DFT (r2SCAN) run on MgAg₂F₄ (space group Cmmm) finished: first-neighbor distance r(Mg–F) = 1.95 Å, first-neighbor distance r(Ag–F) = 2.35 Å